Computed values

| crystal | space group | system | method | remark | result |
|---|---|---|---|---|---|
| Ti2PtAgAl2 | P-6m2, No. 187 | (11-20) face, 8.8-Å-thick slab | DFT-LDA | - | density of states within about 0.2 eV of the Fermi level 0.982 states/eV per atom |
| U4O8BrCl3 | - | sheet | HSE | doubtful: it includes the strain energy of another functional's geometry | energy of mixing from UO2Br and UO2Cl as such sheets 0.082 meV/atom |
| YScSn | P4/nmm | (101) surface, 7.7 Å film | GGA-PBEsol | - | work function 2.58 eV |
| ZnB2CrO6 | R-3, No. 148 | neutral interstitial O (O_i), 40 atoms per supercell, pure elements as reference | r²SCAN | - | formation energy 2.98 eV |